DFT results

[ωB97M-V/SMD//B3LYP-D4] acidic Si–Ge hydrolysis (cluster: SiH(OH)₂-GeH₃, model for: SiGe, etchant: aq. H₃O⁺), 3 further explicit waters, etchant at 1 mol/L, an alternative to the lowest path found, associative path (remark: this method missed its lab check; a structure keeps a stray imaginary mode; probably too high, as the hydronium must stay beside the bond; ωB97M-V's barriers for Ge and SiGe are far above those from measured etch rates): Gibbs energy barrier at 25 °C (largest rise from the reactants or any minimum reached first) = 129.0 kJ/mol